First-principles data

HSE06 hybrid DFT predicts that Cl on O's site next to Mg on Zr's site in monoclinic ZrO2 (P21/c) (in its lowest form at each charge) (remark: the supercell may bias an open shell's anisotropy; unreliable, as a carrier is only weakly bound; not checked against measurements) has a ΔE^f (q = -2, EF = Ev, hydrostatic, ΔV/V0 = -1.5%) of 174 meV, a ΔE^f (q = -2, EF = Ev, hydrostatic, ΔV/V0 = +1.5%) of -170 meV, a formation energy at +2% (001) biaxial strain relative to the unstrained crystal, charge state -2, Fermi level at the valence band maximum of -403 meV, a ΔE^f (q = -2, EF = Ev, σ ∥ [100], ε = -1%) of 116 meV and a ΔE^f (q = -2, EF = Ev, σ ∥ [100], ε = +1%) of -119 meV.
HSE06 hybrid DFT gives substitutional Au next to Fe at an interstitial site in diamond cubic silicon (Fd-3m, No. 227) (in its lowest form at each charge) (remark: the spin is unsure) a change in defect formation energy at -1.5% volumetric strain under hydrostatic deformation, charge state 0 of 78 meV, a change in defect formation energy at +1.5% volumetric strain under hydrostatic deformation, charge state 0 of -77 meV, a ΔEf at -2% biaxial strain in the (001) plane, lowest-energy defect orientation, q = 0 of -19 meV, a ΔEf at +2% biaxial strain in the (001) plane, lowest-energy defect orientation, q = 0 of -371 meV, an E_form(ε = -1%) − E_form(ε = 0), uniaxial σ ∥ [110], q = 0, lowest-energy orientation of -45 meV and an E_form(ε = +1%) − E_form(ε = 0), uniaxial σ ∥ [110], q = 0, lowest-energy orientation of -95 meV.
HSE06 hybrid DFT gives a Sc substitutional on Hf next to a Ta substitutional on Hf in HZO (HfZrO4) (Pc, No. 7) (an ordered alloy, in its lowest form at each charge) (remark: the supercell may bias an open shell's anisotropy; not checked against measurements) a ΔE^f (q = +1, EF = Ev, hydrostatic, ΔV/V0 = -1.5%) of -61 meV, a ΔE^f (q = +1, EF = Ev, hydrostatic, ΔV/V0 = +1.5%) of 44 meV, a formation energy at -2% (001) biaxial strain relative to the unstrained crystal, charge state +1, Fermi level at the valence band maximum of -173 meV, a formation energy at +2% (001) biaxial strain relative to the unstrained crystal, charge state +1, Fermi level at the valence band maximum of 64 meV, a ΔE^f (q = +1, EF = Ev, σ ∥ [100], ε = -1%) of -15 meV and a ΔE^f (q = +1, EF = Ev, σ ∥ [100], ε = +1%) of 2 meV.
HSE06 hybrid DFT predicts that a Cu substitutional on B in c-boron arsenide (in its lowest form at each charge) (remark: not checked against measurements) has a ΔE^f (q = -1, EF = Ev, hydrostatic, ΔV/V0 = -1.5%) of 158 meV, a ΔE^f (q = -1, EF = Ev, hydrostatic, ΔV/V0 = +1.5%) of -155 meV, a formation energy relative to the unstrained crystal at -2% biaxial strain in the (001) plane, most stable orientation, defect charge -1, Fermi energy at the valence band edge of 113 meV, a formation energy relative to the unstrained crystal at +2% biaxial strain in the (001) plane, most stable orientation, defect charge -1, Fermi energy at the valence band edge of -668 meV and a change in defect formation energy at +1% strain under uniaxial stress along [110] for charge state -1, most favorable orientation, Fermi level at the VBM of -165 meV.
HSE06 hybrid DFT predicts that an As substitutional on N next to a Be substitutional on Ga in wurtzite gallium nitride (in its lowest form at each charge) (remark: not checked against measurements) has a ΔE^f (q = -1, EF = Ev, hydrostatic, ΔV/V0 = -1.5%) of 182 meV, a ΔE^f (q = -1, EF = Ev, hydrostatic, ΔV/V0 = +1.5%) of -181 meV, a formation energy at -2% (001) biaxial strain relative to the unstrained crystal, charge state -1, Fermi level at the valence band maximum of 302 meV, a formation energy at +2% (001) biaxial strain relative to the unstrained crystal, charge state -1, Fermi level at the valence band maximum of -452 meV, a change in defect formation energy at -1% strain under uniaxial stress along [100] for charge state -1, most favorable orientation, Fermi level at the VBM of -11 meV and a change in defect formation energy at +1% strain under uniaxial stress along [100] for charge state -1, most favorable orientation, Fermi level at the VBM of -102 meV.
HSE06 hybrid DFT gives an oxygen–silicon divacancy in sinoite (disilicon dinitride oxide) (in its lowest form at each charge) (remark: not checked against measurements) a ΔE^f (q = -2, EF = Ev, hydrostatic, ΔV/V0 = -1.5%) of 137 meV, a ΔE^f (q = -2, EF = Ev, hydrostatic, ΔV/V0 = +1.5%) of -155 meV, a formation energy at -2% (001) biaxial strain relative to the unstrained crystal, charge state -2, Fermi level at the valence band maximum of 154 meV, a formation energy at +2% (001) biaxial strain relative to the unstrained crystal, charge state -2, Fermi level at the valence band maximum of -375 meV, a ΔE^f (q = -2, EF = Ev, σ ∥ [100], ε = -1%) of -17 meV and a ΔE^f (q = -2, EF = Ev, σ ∥ [100], ε = +1%) of -19 meV.
HSE06 hybrid DFT gives an Ag substitutional on Ga in zinc-blende gallium phosphide (in its lowest form at each charge) (remark: the spin is unsure; not checked against measurements) a change in defect formation energy at -1.5% volumetric strain under hydrostatic deformation, charge state 0 of 38 meV, a change in defect formation energy at +1.5% volumetric strain under hydrostatic deformation, charge state 0 of -39 meV, a ΔEf at -2% biaxial strain in the (001) plane, lowest-energy defect orientation, q = 0 of -98 meV, a ΔEf at +2% biaxial strain in the (001) plane, lowest-energy defect orientation, q = 0 of -139 meV, an E_form(ε = -1%) − E_form(ε = 0), uniaxial σ ∥ [110], q = 0, lowest-energy orientation of -10 meV and an E_form(ε = +1%) − E_form(ε = 0), uniaxial σ ∥ [110], q = 0, lowest-energy orientation of -69 meV.
HSE06 hybrid DFT gives a B substitutional on Si next to Li at an interstitial site in α-quartz silica (P3_221, No. 154) (in its lowest form at each charge) (remark: the supercell may bias an open shell's anisotropy; not checked against measurements) a ΔE^f (q = +1, EF = Ev, hydrostatic, ΔV/V0 = -1.5%) of 1 meV, a ΔE^f (q = +1, EF = Ev, hydrostatic, ΔV/V0 = +1.5%) of 2 meV, a formation energy at -2% (001) biaxial strain relative to the unstrained crystal, charge state +1, Fermi level at the valence band maximum of -3 meV, a formation energy at +2% (001) biaxial strain relative to the unstrained crystal, charge state +1, Fermi level at the valence band maximum of -27 meV, a change in defect formation energy at -1% strain under uniaxial stress along [100] for charge state +1, most favorable orientation, Fermi level at the VBM of -22 meV and a change in defect formation energy at +1% strain under uniaxial stress along [100] for charge state +1, most favorable orientation, Fermi level at the VBM of -36 meV.
HSE06 hybrid DFT gives a La substitutional on Al next to a Si substitutional on Al in alpha-alumina (R-3c, No. 167) (in its lowest form at each charge) (remark: not checked against measurements) a ΔE^f (q = -1, EF = Ev, hydrostatic, ΔV/V0 = -1.5%) of 683 meV, a ΔE^f (q = -1, EF = Ev, hydrostatic, ΔV/V0 = +1.5%) of -681 meV, a formation energy at -2% (001) biaxial strain relative to the unstrained crystal, charge state -1, Fermi level at the valence band maximum of 1631 meV, a formation energy at +2% (001) biaxial strain relative to the unstrained crystal, charge state -1, Fermi level at the valence band maximum of -1845 meV, a change in defect formation energy at -1% strain under uniaxial stress along [100] for charge state -1, most favorable orientation, Fermi level at the VBM of 246 meV and a change in defect formation energy at +1% strain under uniaxial stress along [100] for charge state -1, most favorable orientation, Fermi level at the VBM of -358 meV.
HSE06 hybrid DFT predicts that a Ti substitutional on Hf next to a Si vacancy in tetragonal hafnium silicate (HfSiO4) (I4_1/amd, No. 141) (in its lowest form at each charge) (remark: the supercell may bias an open shell's anisotropy; not checked against measurements) has a ΔE^f (q = -1, EF = Ev, hydrostatic, ΔV/V0 = -1.5%) of 39 meV, a ΔE^f (q = -1, EF = Ev, hydrostatic, ΔV/V0 = +1.5%) of -85 meV, a formation energy at -2% (001) biaxial strain relative to the unstrained crystal, charge state -1, Fermi level at the valence band maximum of -142 meV, a formation energy at +2% (001) biaxial strain relative to the unstrained crystal, charge state -1, Fermi level at the valence band maximum of -134 meV, a change in defect formation energy at -1% strain under uniaxial stress along [100] for charge state -1, most favorable orientation, Fermi level at the VBM of -44 meV and a change in defect formation energy at +1% strain under uniaxial stress along [100] for charge state -1, most favorable orientation, Fermi level at the VBM of -45 meV.
HSE06 hybrid DFT gives a Zr substitutional on La next to the O self-interstitial in hexagonal lanthanum oxide (P-3m1, No. 164) (in its lowest form at each charge) (remark: the supercell may bias an open shell's anisotropy; not checked against measurements) a ΔE^f (q = +2, EF = Ev, hydrostatic, ΔV/V0 = -1.5%) of 76 meV, a ΔE^f (q = +2, EF = Ev, hydrostatic, ΔV/V0 = +1.5%) of -84 meV, a formation energy at -2% (001) biaxial strain relative to the unstrained crystal, charge state +2, Fermi level at the valence band maximum of 5 meV, a formation energy at +2% (001) biaxial strain relative to the unstrained crystal, charge state +2, Fermi level at the valence band maximum of 134 meV, a change in defect formation energy at -1% strain under uniaxial stress along [100] for charge state +2, most favorable orientation, Fermi level at the VBM of 11 meV and a change in defect formation energy at +1% strain under uniaxial stress along [100] for charge state +2, most favorable orientation, Fermi level at the VBM of -9 meV.
HSE06 hybrid DFT predicts that Al on Sn's site next to Al on Sn's site in rutile SnO2 (P42/mnm) (in its lowest form at each charge) (remark: the supercell may bias an open shell's anisotropy; not checked against measurements) has a change in defect formation energy at -1.5% volumetric strain under hydrostatic deformation, charge state 0 of -264 meV, a change in defect formation energy at +1.5% volumetric strain under hydrostatic deformation, charge state 0 of 239 meV, a strain-induced shift in formation energy under -2% in-plane biaxial strain on (001), charge state q = 0 of -346 meV, a strain-induced shift in formation energy under +2% in-plane biaxial strain on (001), charge state q = 0 of 206 meV, an E_form(ε = -1%) − E_form(ε = 0), uniaxial σ ∥ [100], q = 0, lowest-energy orientation of -33 meV and an E_form(ε = +1%) − E_form(ε = 0), uniaxial σ ∥ [100], q = 0, lowest-energy orientation of 26 meV.
HSE06 hybrid DFT gives substitutional Sn next to the C self-interstitial in diamond (carbon) (in its lowest form at each charge) (remark: depends on the cell's size) a ΔE^f (q = +1, EF = Ev, hydrostatic, ΔV/V0 = -1.5%) of 1161 meV, a ΔE^f (q = +1, EF = Ev, hydrostatic, ΔV/V0 = +1.5%) of -1132 meV, a formation energy relative to the unstrained crystal at -2% biaxial strain in the (001) plane, most stable orientation, defect charge +1, Fermi energy at the valence band edge of 2217 meV, a formation energy relative to the unstrained crystal at +2% biaxial strain in the (001) plane, most stable orientation, defect charge +1, Fermi energy at the valence band edge of -2756 meV, a change in defect formation energy at -1% strain under uniaxial stress along [110] for charge state +1, most favorable orientation, Fermi level at the VBM of 536 meV and a change in defect formation energy at +1% strain under uniaxial stress along [110] for charge state +1, most favorable orientation, Fermi level at the VBM of -801 meV.
HSE06 hybrid DFT gives an O substitutional on C next to Si on the C site in 4H-silicon carbide (in its lowest form at each charge) (remark: not checked against measurements) a ΔE^f (q = +2, EF = Ev, hydrostatic, ΔV/V0 = -1.5%) of 326 meV, a ΔE^f (q = +2, EF = Ev, hydrostatic, ΔV/V0 = +1.5%) of -323 meV, a formation energy at -2% (001) biaxial strain relative to the unstrained crystal, charge state +2, Fermi level at the valence band maximum of 982 meV, a formation energy at +2% (001) biaxial strain relative to the unstrained crystal, charge state +2, Fermi level at the valence band maximum of -736 meV, a change in defect formation energy at -1% strain under uniaxial stress along [100] for charge state +2, most favorable orientation, Fermi level at the VBM of 262 meV and a change in defect formation energy at +1% strain under uniaxial stress along [100] for charge state +2, most favorable orientation, Fermi level at the VBM of -136 meV.
HSE06 hybrid DFT predicts that a Cu substitutional on Ga next to a Se substitutional on As in zinc-blende gallium arsenide (F-43m, No. 216) (in its lowest form at each charge) has a ΔE^f (q = -1, EF = Ev, hydrostatic, ΔV/V0 = -1.5%) of -21 meV, a ΔE^f (q = -1, EF = Ev, hydrostatic, ΔV/V0 = +1.5%) of 18 meV, a formation energy relative to the unstrained crystal at -2% biaxial strain in the (001) plane, most stable orientation, defect charge -1, Fermi energy at the valence band edge of -126 meV, a formation energy relative to the unstrained crystal at +2% biaxial strain in the (001) plane, most stable orientation, defect charge -1, Fermi energy at the valence band edge of -121 meV, a change in defect formation energy at -1% strain under uniaxial stress along [110] for charge state -1, most favorable orientation, Fermi level at the VBM of -70 meV and a change in defect formation energy at +1% strain under uniaxial stress along [110] for charge state -1, most favorable orientation, Fermi level at the VBM of -30 meV.
HSE06 hybrid DFT gives an Y substitutional on Ca next to H at an interstitial site in alpha-calcium fluoride (in its lowest form at each charge) (remark: not checked against measurements) a change in defect formation energy at -1.5% volumetric strain under hydrostatic deformation, charge state 0 of 21 meV, a change in defect formation energy at +1.5% volumetric strain under hydrostatic deformation, charge state 0 of -19 meV, a ΔEf at -2% biaxial strain in the (001) plane, lowest-energy defect orientation, q = 0 of 19 meV, a ΔEf at +2% biaxial strain in the (001) plane, lowest-energy defect orientation, q = 0 of -68 meV, an E_form(ε = -1%) − E_form(ε = 0), uniaxial σ ∥ [110], q = 0, lowest-energy orientation of 4 meV and an E_form(ε = +1%) − E_form(ε = 0), uniaxial σ ∥ [110], q = 0, lowest-energy orientation of -8 meV.